* TaNb4 in R-3m, lattice fixed to that of TaMo4: HSE06 min. optical phonon freq. at Γ (imag. as negative) 132.6 cm⁻¹
* Au2In2TeSe3 in C2: r2SCAN (remark: doubtful) direction-averaged hole mass mh (harmonic mean) 0.799 m₀
* YSH in P63/mmc, (11-20)-plane biaxial strain: -1%: HSE06 min. optical phonon freq. at Γ (imag. as negative) 129.9 cm⁻¹
* SrBa3S4 in R-3m: LDA average volume per atom 30 Å3/atom
* CoSiN2 in P63/mmc: r2SCAN average volume per atom 9 Å3/atom
* Ag3C3N3TeS2 in Cm: HSE06 average volume per atom 26 Å3/atom
* BeMn3Te4 in P3m1, on the lattice of BeCd3Te4: SevenNet-0 (machine-learned potential) min. optical phonon freq. at Γ (imag. as negative) 33.57 cm⁻¹
* SO2 in Aea2, at 3 GPa: rVV10 calculated Eg 2.0 eV